First-principles data

r2SCAN+rVV10 gives rhombohedral U3LiRb3S8 (R-3m, #166) a nearest-neighbour U–S distance of 2.69 angstrom, a nearest-neighbour Li–S distance of 2.80 angstrom and a nearest-neighbour Rb–S distance of 3.28 angstrom.
r2SCAN+rVV10 gives rhombohedral InTl2Br3 (R-3c, #167) a nearest-neighbour In–Br distance of 3.28 angstrom and a nearest-neighbour Tl–Br distance of 3.29 angstrom.
r2SCAN gives monoclinic CdHCl (P21/c, #14) a shortest H–H distance of 0.74 angstrom and a nearest-neighbour Cd–Cl distance of 2.65 angstrom.
r2SCAN predicts that tetragonal AuAg2GeS4 (I-42m, #121) has a nearest-neighbour Ge–S distance of 2.24 angstrom, a nearest-neighbour Au–S distance of 2.49 angstrom and a nearest-neighbour Ag–S distance of 2.51 angstrom.
r2SCAN gives monoclinic K4PdP2O8 (C2/m, #12) a nearest-neighbour P–O distance of 1.52 angstrom, a nearest-neighbour Pd–O distance of 2.05 angstrom and a nearest-neighbour K–O distance of 2.67 angstrom.
r2SCAN predicts that orthorhombic NiY10Si5 (Fmm2, #42) has a nearest-neighbour Ni–Si distance of 2.46 angstrom, a shortest Si–Si distance of 2.51 angstrom, a nearest-neighbour Y–Ni distance of 2.80 angstrom and a nearest-neighbour Y–Si distance of 2.96 angstrom.
r2SCAN predicts that Ca2InSi2 (P4/mbm) has a shortest Si–Si distance of 2.36 angstrom, a nearest-neighbour In–Si distance of 2.87 angstrom and a nearest-neighbour Ca–Si distance of 3.09 angstrom.
r2SCAN+U gives monoclinic MoU3Rb2O12 (C2/m, #12) a nearest-neighbour U–O distance of 1.95 angstrom, a nearest-neighbour Mo–O distance of 1.98 angstrom and a nearest-neighbour Rb–O distance of 3.34 angstrom.
r2SCAN predicts that monoclinic PtPdF5 (C2/c, #15) has a nearest-neighbour Pt–F distance of 1.95 angstrom and a nearest-neighbour Pd–F distance of 2.02 angstrom.
r2SCAN predicts that orthorhombic Mo3Hf2B4 (Pnma, #62) has a shortest B–B distance of 1.89 angstrom, a nearest-neighbour Mo–B distance of 2.28 angstrom and a nearest-neighbour Hf–B distance of 2.46 angstrom.
r2SCAN predicts that CrMnCoGa (Imm2) has a nearest-neighbour Co–Ga distance of 2.49 angstrom and a nearest-neighbour Cr–Mn distance of 2.53 angstrom.
r2SCAN predicts that monoclinic Ga2PdSr8 (C2/m, #12) has a nearest-neighbour Sr–Ga distance of 3.23 angstrom and a nearest-neighbour Sr–Pd distance of 3.29 angstrom.
r2SCAN predicts that monoclinic AuCa2Ge (P21/m, #11) has a nearest-neighbour Au–Ge distance of 2.70 angstrom, a nearest-neighbour Ca–Au distance of 3.05 angstrom and a nearest-neighbour Ca–Ge distance of 3.06 angstrom.
r2SCAN predicts that Sr6Os2ON6 (R-3) has a nearest-neighbour Os–N distance of 1.83 angstrom and a nearest-neighbour Sr–O distance of 2.54 angstrom.
r2SCAN gives monoclinic InPd4Fe (C2/m, #12) a nearest-neighbour Fe–Pd distance of 2.72 angstrom and a nearest-neighbour Pd–In distance of 2.73 angstrom.
r2SCAN+rVV10 gives monoclinic YNdNa2Se4 (P2/m, #10) a nearest-neighbour Y–Se distance of 2.88 angstrom, a nearest-neighbour Nd–Se distance of 2.94 angstrom and a nearest-neighbour Na–Se distance of 2.99 angstrom.
r2SCAN predicts that tetragonal RuY2Ca (P4/mmm, #123) has a nearest-neighbour Y–Ru distance of 2.93 angstrom and a shortest Ca–Ca distance of 3.44 angstrom.
r2SCAN+rVV10 gives La6BiP2Se3 (C2/m) a nearest-neighbour La–P distance of 2.97 angstrom, a nearest-neighbour La–Se distance of 3.01 angstrom and a nearest-neighbour La–Bi distance of 3.17 angstrom.
r2SCAN gives tetragonal Pt12Mn3Nb (P4/mmm, #123) a nearest-neighbour Mn–Pt distance of 2.73 angstrom, a shortest Pt–Pt distance of 2.76 angstrom and a nearest-neighbour Nb–Pt distance of 2.77 angstrom.
r2SCAN+rVV10 gives C2H24Co2N22O8 (P-1) a nearest-neighbour N–H distance of 1.02 angstrom, a nearest-neighbour O–N distance of 1.24 angstrom, a shortest N–N distance of 1.26 angstrom, a nearest-neighbour C–N distance of 1.34 angstrom and a nearest-neighbour Co–N distance of 1.92 angstrom.
r2SCAN gives monoclinic CoBaGe (C2/m, #12) a nearest-neighbour Co–Ge distance of 2.32 angstrom and a nearest-neighbour Ba–Co distance of 3.10 angstrom.
r2SCAN+rVV10 gives monoclinic C6H6Br2Cl2CuN4 (C2/c, #15) a nearest-neighbour N–H distance of 1.02 angstrom, a nearest-neighbour C–H distance of 1.08 angstrom, a nearest-neighbour C–N distance of 1.32 angstrom, a nearest-neighbour C–Cl distance of 1.69 angstrom, a nearest-neighbour Cu–N distance of 1.94 angstrom and a nearest-neighbour Cu–Br distance of 2.41 angstrom.
r2SCAN+rVV10 predicts that monoclinic C10H10Br4Cl2CuN2 (C2/c, #15) has a nearest-neighbour N–H distance of 1.03 angstrom, a nearest-neighbour H–C distance of 1.08 angstrom, a shortest C–C distance of 1.38 angstrom, a nearest-neighbour C–Cl distance of 1.72 angstrom and a nearest-neighbour Cu–Br distance of 2.37 angstrom.
r2SCAN gives Cr3Se8 (R-3) a shortest Se–Se distance of 2.39 angstrom and a nearest-neighbour Cr–Se distance of 2.51 angstrom.
r2SCAN predicts that orthorhombic Ga5Ir3La2 (Ibam, #72) has a nearest-neighbour Ir–Ga distance of 2.49 angstrom and a nearest-neighbour La–Ga distance of 3.12 angstrom.
r2SCAN gives orthorhombic PtDyGe (Pnma, #62) a nearest-neighbour Pt–Ge distance of 2.54 angstrom and a nearest-neighbour Dy–Pt distance of 2.99 angstrom.
r2SCAN predicts that orthorhombic In4Ag4Ba3 (Immm, #71) has a nearest-neighbour Ag–In distance of 2.82 angstrom and a nearest-neighbour Ba–Ag distance of 3.60 angstrom.
r2SCAN+rVV10 predicts that KInCl2 (P4/mmm) has a nearest-neighbour In–Cl distance of 3.13 angstrom and a nearest-neighbour K–Cl distance of 3.13 angstrom.
r2SCAN predicts that orthorhombic SnIrTi6 (Amm2, #38) has a nearest-neighbour Ti–Ir distance of 2.63 angstrom, a shortest Ti–Ti distance of 2.71 angstrom and a nearest-neighbour Ti–Sn distance of 2.80 angstrom.
r2SCAN+rVV10 predicts that monoclinic N3H13S2O8 (C2, #5) has a nearest-neighbour N–H distance of 1.02 angstrom, a nearest-neighbour H–O distance of 1.04 angstrom and a nearest-neighbour S–O distance of 1.45 angstrom.
r2SCAN+U gives K2PuNb3O12 (R-3m) a nearest-neighbour Nb–O distance of 1.95 angstrom, a nearest-neighbour Pu–O distance of 1.99 angstrom and a nearest-neighbour K–O distance of 3.05 angstrom.
r2SCAN gives rhombohedral Pt2Ni3 (R-3m, #166) a shortest Ni–Ni distance of 2.43 angstrom and a nearest-neighbour Ni–Pt distance of 2.63 angstrom.